Computed values

According to DFT-r2SCAN, Rh3HgPbS2 (R-3m) has a ΔH_f of -0.39 eV/atom.